compound  symmetry  case  functional  formation energy [eV]
CuGaSSe  #24  Se_i^{0} defect, 32-atom supercell, referenced to the pure elements  MACE-MPA-0 (machine-learned potential)  2.41